DFT results

GGA-PBEsol run on Cs6Cu2SO (P-3m1) (remark: doubtful: the cell and its end members may not have kept one structure) finished: excess enthalpy over a mechanical mixture of P63/mmc Cs₃CuO and P63/mmc Cs₃CuS = -6.293 meV/atom